Zr₃NbC₄(011̄2) slab (R3̄m), half a layer of Zr termination above 2 C by r²SCAN -> surface energy 2.8 J/m2
vanadium tetraphosphide(010) slab (C2/c), 2 P termination above 2 P and V, from the bulk band edges by HSE -> ionization potential 5.3 eV
diamond cubic silicon, Sb-C pair (Sb_Si–Cᵢ) by HSE -> (2+/1+) CTL above the VBM 0.01 eV, (2+/1+) CTL below the CBM 1.13 eV, (1+/0) CTL above the VBM 0.67 eV, (1+/0) CTL below the CBM 0.48 eV, (0/1−) CTL above the VBM 1.05 eV, (0/1−) CTL below the CBM 0.09 eV
bixbyite indium oxide (Ia3̄), Ga-Ga pair (GaIn–GaIn) by PBE0 -> association energy (positive if bound) for Ga_In⁰ + Ga_In¹⁺ → (Ga_In-Ga_In)¹⁺ 0.21 eV, association energy (positive if bound) for Ga_In⁰ + Ga_In⁰ → (Ga_In-Ga_In)⁰ -0.13 eV